initially bare Ge(100), with buckled dimers (p(2×2)), then modified (added HCl: 1.6 per nm²), recoil ejection of H from the surface, kick along the outward normal to the H atom, which has 1 H-Ge bond to the surface and lies 0.51 Å below the highest atom, 1.28 nm² cell at 0 K, one trajectory after a recoil of 3.286 eV; r2SCAN molecular dynamics; rise of the H (at 2.28 fs) 0.53 Å; rise of the H (at 5.34 fs) 1.05 Å; rise of the H (at 10 fs) 1.56 Å; rise of the H (at 16.69 fs) 2.05 Å